Calculated properties

Calculations on K5EuTaP4 [Cc] with r²SCAN+rVV10 yield a mean Bader basin volume (K) of 22.9 Å³, a mean Bader basin volume (Eu) of 23.5 Å³, a mean Bader basin volume (Ta) of 16.4 Å³ and a mean Bader basin volume (P) of 42.1 Å³. Calculations on AgPH2Se4 [P1] with r2SCAN yield a mean Bader basin volume (Ag) of 24.4 Å³, a mean Bader basin volume (P) of 15.8 Å³, a mean Bader basin volume (H) of 7.3 Å³ and a mean Bader basin volume (Se) of 32.9 Å³. With r²SCAN+rVV10, we obtain for In2NbCl4F2 [C2/m] a mean Bader basin volume (In) of 28.2 Å³, a mean Bader basin volume (Nb) of 11.4 Å³, a mean Bader basin volume (Cl) of 27.7 Å³ and a mean Bader basin volume (F) of 15.4 Å³. With r²SCAN+U, we obtain for Ce3CCl5 [C2/c] a mean Bader basin volume (Ce) of 21.4 Å³, a mean Bader basin volume (C) of 21.3 Å³ and a mean Bader basin volume (Cl) of 31.0 Å³. Calculations on Ba8BiSb3Br4 [R-3m] with r²SCAN+rVV10 yield a mean Bader basin volume (Ba) of 31.4 Å³, a mean Bader basin volume (Bi) of 60.5 Å³, a mean Bader basin volume (Sb) of 59.0 Å³ and a mean Bader basin volume (Br) of 44.9 Å³. With r2SCAN, we obtain for Sr2Ni4Ga3Si [P-4m2] a mean Bader basin volume (Sr) of 17.3 Å³, a mean Bader basin volume (Ni) of 16.8 Å³, a mean Bader basin volume (Ga) of 17.6 Å³ and a mean Bader basin volume (Si) of 18.2 Å³. Calculations on Na6InBr8 [Fm-3m] with r²SCAN+rVV10 yield a mean Bader basin volume (Na) of 9.5 Å³, a mean Bader basin volume (In) of 20.6 Å³ and a mean Bader basin volume (Br) of 41.3 Å³. Calculations on Hg2Zn2OF6 [Fd-3m] with r2SCAN yield a mean Bader basin volume (Hg) of 18.4 Å³, a mean Bader basin volume (Zn) of 8.3 Å³, a mean Bader basin volume (O) of 13.3 Å³ and a mean Bader basin volume (F) of 12.5 Å³.